Simulation summary

[PBEsol] In4RhIr3 (100) (I4/mmm), 6.9 Å thick layer: vacuum work function = 4.8 eV